Computed values

C1 N2 Ta6 (space group C2/m, No. 12) (ε_biax = -1.2% in the (001) plane) was studied in r2SCAN meta-GGA, where its maximum first-shell Ta–neighbour separation r_max equals 2.185 Å and its strain along the (001) plane normal equals 1.338 %.
CeRu2Si2 (space group I4/mmm) (-2% biaxial strain in the (100) plane) was studied in DFT (PBEsol), where its D(E) averaged from about 0.2 eV below to about 0.2 eV above EF equals 1.060 states/eV per atom, its largest local spin magnetic moment μ_spin equals 0.000 μ_B, its E_strain equals 9.471 meV/atom and its average in-plane stress (σxx + σyy)/2 (tensile > 0) equals -4.870 GPa.
Ge5 S1 Se4 (space group R-3m, No. 166) was studied in PET-OMat-S (machine-learned potential), where its volume equals 22.2 Å³/atom.
Within PBEsol+U, Ge1 O8 Sn1 Ti2 (space group P3, No. 143) (at 3 GPa) is found to have an effective mass of electrons of 1.34 m₀.